First-principles data

amorphous In-Ga-Zn oxide (In:Ga:Zn = 3:1:1), O atom (neighbours Zn at 1.99 Å (which has 4 O), In at 2.15 Å (5 O), In at 2.15 Å (5 O), In at 2.17 Å (6 O); 2.56 Å from the defect) at an O vacancy (charge 0; the missing O was bonded to 4 In; nearest metals In at 1.8 Å, In at 2.1 Å, In at 2.4 Å, In at 2.6 Å and In at 3.8 Å) | r2SCAN with half a core hole (remark: such values missed their lab check; a learned potential made the glass) | shift in the O K-edge absorption threshold with respect to the same atom without the defect -0.74 eV | O K-edge XAS centroid shift vs. the same atom in the defect-free structure -0.31 eV
a-GaZnO (Ga:Zn = 5:1), O atom (neighbours Ga at 1.84 Å (which has 3 O), Ga at 1.86 Å (4 O), Zn at 1.87 Å (4 O); 2.96 Å from the defect) at an O vacancy (charge 0; the missing O was bonded to 3 Ga; nearest metals Ga at 1.5 Å, Ga at 1.6 Å, Ga at 2.2 Å, Ga at 3.4 Å and Ga at 3.7 Å) | r2SCAN with a full core hole (remark: such values missed their lab check; a learned potential made the glass) | shift in the O K-edge absorption threshold with respect to the same atom without the defect -0.12 eV | O K-edge XAS centroid shift vs. the same atom in the defect-free structure -0.17 eV
a-InZnO (In:Zn = 1:1), O atom (neighbours Zn at 1.87 Å (which has 3 O), Zn at 1.94 Å (4 O), Zn at 2.03 Å (4 O), Zn at 2.14 Å (4 O); 2.28 Å from the defect) at an O vacancy (charge +2; the missing O was bonded to 1 In and 2 Zn; nearest metals Zn at 2.1 Å, Zn at 2.1 Å, In at 2.5 Å, In at 3.4 Å and Zn at 3.5 Å) | LAK with a full core hole on r2SCAN geometries (remark: such values missed their lab check; a learned potential made the glass) | shift in the O K-edge absorption threshold with respect to the same atom without the defect -0.26 eV | O K-edge XAS centroid shift vs. the same atom in the defect-free structure -0.14 eV
a-InGaZnO (In:Ga:Zn = 2:1:1), O atom (neighbours Ga at 1.83 Å (which has 4 O), Zn at 1.94 Å (4 O), In at 2.11 Å (5 O); 3.02 Å from the defect) at an O vacancy (charge +2; the missing O was bonded to 1 In, 2 Ga and 1 Zn; nearest metals Ga at 2.1 Å, Ga at 2.3 Å, In at 2.7 Å, Ga at 3.0 Å and Zn at 3.0 Å) | r2SCAN with a full core hole (remark: such values missed their lab check; a learned potential made the glass; includes a lasting rearrangement of the glass) | shift in the O K-edge absorption threshold with respect to the same atom without the defect -0.08 eV | O K-edge XAS centroid shift vs. the same atom in the defect-free structure 0.01 eV
a-InGaZnO (In:Ga:Zn = 2:3:1), O atom (neighbours Ga at 1.88 Å (which has 4 O), Zn at 1.94 Å (4 O), In at 2.33 Å (5 O); 1.53 Å from the defect) at an O vacancy (charge +2; the missing O was bonded to 2 In, 1 Ga and 1 Zn; nearest metals Ga at 1.7 Å, Zn at 2.1 Å, In at 2.4 Å, In at 2.5 Å and In at 3.5 Å) | LAK with a full core hole on r2SCAN geometries (remark: such values missed their lab check; a learned potential made the glass; includes a lasting rearrangement of the glass) | shift in the O K-edge absorption threshold with respect to the same atom without the defect 0.04 eV | O K-edge XAS centroid shift vs. the same atom in the defect-free structure -1.11 eV
a-GaZnO (Ga:Zn = 2:1), O atom (neighbours Ga at 1.83 Å (which has 4 O), Zn at 1.89 Å (3 O), Zn at 2.06 Å (4 O); 3.32 Å from the defect) at an O vacancy (charge 0; the missing O was bonded to 2 Ga and 1 Zn; nearest metals Ga at 1.2 Å, Ga at 1.5 Å, Zn at 2.7 Å, Ga at 3.5 Å and Zn at 3.6 Å) | r2SCAN with a full core hole (remark: such values missed their lab check; a learned potential made the glass; includes a lasting rearrangement of the glass) | shift in the O K-edge absorption threshold with respect to the same atom without the defect 0.01 eV | O K-edge XAS centroid shift vs. the same atom in the defect-free structure 0.03 eV
a-InGaZnO (In:Ga:Zn = 1:3:2), O atom (of a hydroxyl; neighbours Ga at 1.95 Å (which has 4 O), Zn at 2.00 Å (5 O), Zn at 2.22 Å (4 O); H at 1.003 Å; 1.0 Å from the defect) at interstitial H (charge +1; as a hydroxyl; nearest metals Ga at 2.3 Å, Zn at 2.4 Å, Zn at 2.5 Å, Zn at 2.7 Å and Ga at 2.9 Å) | r2SCAN with half a core hole (remark: such values missed their lab check; a learned potential made the glass; includes a lasting rearrangement of the glass) | shift in the O K-edge absorption threshold with respect to the same atom without the defect 1.73 eV | O K-edge XAS centroid shift vs. the same atom in the defect-free structure 1.65 eV
a-InZnO (In:Zn = 2:1), O atom (neighbours In at 2.13 Å (which has 6 O), In at 2.13 Å (4 O), In at 2.17 Å (5 O), In at 2.39 Å (6 O); 2.36 Å from the defect) at an O vacancy (charge 0; the missing O was bonded to 3 In; nearest metals In at 1.6 Å, In at 2.0 Å, In at 2.1 Å, Zn at 3.6 Å and Zn at 3.6 Å) | r2SCAN with a full core hole (remark: such values missed their lab check; a learned potential made the glass) | shift in the O K-edge absorption threshold with respect to the same atom without the defect -0.90 eV | O K-edge XAS centroid shift vs. the same atom in the defect-free structure -0.30 eV